Simulation summary

Sc3Al5 (Pnma, orthorhombic) by DFT (r2SCAN) -> average net Bader charge per Sc atom 1.35 e, average net Bader charge per Al atom -0.81 e
LiNd6O4(BO3)3F2 (C2/c) by DFT (r2SCAN) -> average net Bader charge per Li atom 0.90 e, average net Bader charge per Nd atom 2.26 e, average net Bader charge per B atom 2.41 e, average net Bader charge per O atom -1.54 e, average net Bader charge per F atom -0.84 e
GaP2O6F (C2/c, monoclinic) by DFT (r2SCAN) -> average net Bader charge per Ga atom 2.21 e, average net Bader charge per P atom 3.91 e, average net Bader charge per O atom -1.54 e, average net Bader charge per F atom -0.79 e
cubic perovskite PTO by DFT (r2SCAN) -> average net Bader charge per Pb atom 1.45 e, average net Bader charge per Ti atom 2.35 e, average net Bader charge per O atom -1.27 e